First-principles data

| formula | symmetry | system | functional | specific surface energy [J m-2] |
|---|---|---|---|---|
| In4PAs3 | Pmn21 | (100) surface, 4.3 Å film | PBEsol | 0.49 |